Calculations on an interstitial O2 molecule in amorphous Ga2O3 (at a site beside a void where it rests at charge 0 as a triplet O2 molecule, with O bonded to no metal, and O bonded to no metal) with r2SCAN meta-GGA (remark: a learned potential made the glass; not checked against measurements, and a related check on crystals missed; one site in one model) yield an effective correlation energy U of 0.10 eV.

With DD-PBE0, we obtain for O_i in low-density a-InGaZnO$_4$ (ρ = 4.75 g/cm³) (at a site where it rests at charge 0 as a peroxide ion, with O bonded to Ga at 1.84 Å, and O bonded to Zn at 1.90 Å, In at 2.18 Å) (remark: a learned potential made the glass; not checked against measurements, and a related check on crystals missed; a single hole may be bound too weakly; one site in one model) an effective correlation energy U of -0.79 eV.

With r2SCAN meta-GGA, we obtain for silicon in place of carbon close to where SiO$_2$ meets the polar surfaces of the 4H polytype of SiC (5.8 Å into the 4H-SiC from interface 2, the C face, (000-1), of 4H-SiC against SiO2, at a site bonded to 4 Si) (remark: one site in one model; the same calculation in HSE06 missed its lab check) an effective correlation energy U (charge +1) of 0.42 eV.

Calculations on an O vacancy near the interface of amorphous HfO2 on amorphous InGa3Zn2O8 (0.9 Å into the amorphous HfO2 from interface 2, at a site bonded to 2 Hf + 1 Zn) with HSE06 hybrid DFT (remark: one site in one model; not converged with the cell's size; a lower structure may be missing; this method missed its lab check) yield an effective correlation energy U (charge +1) of -0.83 eV.